DFT results

- Tl2H2I3Br (space group Fmm2, No. 42), +0.5% equibiaxial strain in (001): PET-MAD-S 1.6 (machine-learned potential) V/N 32.7 Å3/atom
- PbSeS (space group Pmn21, No. 31): DFT-HSE06 average distance from S to the nearest atom 2.218 Å
- BSiAsN4 (space group R3): DFT-r2SCAN hole effective mass mh* harmonically averaged over directions 1.309 m₀
- RbPN2 (space group I4/mcm, No. 140): DFT-PBEsol θD^el 235.8 K
- orthorhombic LaGaO3, [100]–[010] shear strain: +3.6%: DFT-r2SCAN (remark: doubtful; without LO-TO splitting) highest optical phonon frequency at Γ 713 cm-1
- InGeGaSe3 (space group Fmm2, No. 42): BEEF-vdW average DOS within approximately ±0.4 eV of the Fermi level 0.337 states/eV per atom
- Al5P3Se3 (space group Pmm2, No. 25): SCAN+rVV10 formation energy -0.84 eV atom⁻¹
- CaP (space group P-62m, No. 189): DFT-r2SCAN lattice parameter a 7.635 Å, c 5.727 Å, theoretical density 2.448 g/cm^3, mean nearest-neighbour distance 2.597 Å
- CsC2N2Br (space group R-3m, No. 166): DFT-PBEsol (remark: doubtful) hole effective mass mh* harmonically averaged over directions 3.522 m₀
- PtPdSe4 (space group P21/c): optB88-vdW (remark: doubtful: the gap is so narrow that the bands may be crossed or inverted) calculated direct band gap 0.573 eV
- Pd5Ag3 (space group Cmmm), +1.6% uniaxial strain along [010]: DFT-HSE06 calculated bandgap 0.00 eV
- CdSiPBi (space group I212121, No. 24): DFT (LDA) V/N 25.7 Å3/atom
- Al3P2Sb (space group I-4m2), -2% biaxial strain in the (001) plane: PBEsol+D3 calculated bandgap 0.58 eV
- Sc4TiVNi6 (space group C2/m, No. 12): DFT-r2SCAN lowest optical phonon frequency at Γ (imaginary shown as negative) 38.32 cm-1
- Ag2B (space group P63/mmc, No. 194): DFT-r2SCAN (remark: without LO-TO splitting) highest optical phonon frequency at Γ 417 cm-1
- TaVC2 (space group Pmmn): DFT-PBEsol formation energy -0.57 eV atom⁻¹
- Sr4HfPbO8 (space group P2/m, No. 10): DFT-PBEsol calculated bandgap 1.90 eV
- KIBr2 (space group R-3m, No. 166): DFT-r2SCAN formation energy -1.15 eV atom⁻¹
- TaRu4Al3 (space group P4/mmm, No. 123): DFT (LDA) (remark: doubtful: it includes the strain energy of another functional's geometry) formation energy -0.67 eV atom⁻¹
- KZrNO5 (space group C2/c): SevenNet-l3i5 (machine-learned potential) formation energy -1.44 eV atom⁻¹
- V3Mo2 (space group R-3m, No. 166): TM V/N 14.1 Å3/atom
- Rh3NiGa2 (space group P2/m), on the lattice of Rh3PtGa2: DFT-PBEsol lowest optical phonon frequency at Γ (imaginary shown as negative) 73.85 cm-1
- CrFe2ScN (space group P4/mmm, No. 123): DFT-PBEsol (remark: doubtful: the cell isn't fully relaxed) bulk modulus B 201 GPa
- Ba2AuIn3 (space group Cm), at 4 GPa: r2SCAN+SOC V/N 28.3 Å3/atom
- MgCdSnSeS2 (space group Cm, No. 8): DFT-r2SCAN V/N 21.9 Å3/atom
- CuZr2As3 (space group P-4m2): N12 elastic stiffness constant C33 200.8 GPa, elastic stiffness constant C44 36.02 GPa, ν_VRH 0.306, aggregate compressional wave velocity VP 5.186 km s⁻¹, vt (polycrystal) 2.744 km s⁻¹, θD^el 351.8 K
- Pt2Zn2Ga (space group P-3m1, No. 164): DFT-PBEsol bulk resistivity × MFP, basal plane 8.391 10⁻¹⁶ Ω m², c-axis resistivity–mean free path product 11.50 10⁻¹⁶ Ω m², ν_VRH 0.386, aggregate compressional wave velocity VP 4.058 km s⁻¹, vt (polycrystal) 1.748 km s⁻¹, θD^el 233.5 K
- BeHg2ZnS4 (space group P3m1, No. 156): PET-OMAD-S (machine-learned potential) elastic stiffness constant C44 22.78 GPa, ν_VRH 0.341, aggregate compressional wave velocity VP 4.018 km s⁻¹, vt (polycrystal) 1.973 km s⁻¹, θD^el 240.2 K
- Rb2CdF2Cl2 (space group I4/mmm, No. 139), at p = 6 GPa: DFT-HSE06 V/N 21.0 Å3/atom
- WMoN (space group C2/m, No. 12): BLYP calculated bandgap 0.00 eV
- V3Pd2 (space group I4/mmm, No. 139): DFT-PBEsol ρ(300 K) 21.5 μΩ-cm
- Ge7C (space group Pm, No. 6): DFT-HSE06 vt (polycrystal) 3.397 km s⁻¹, θD^el 412.7 K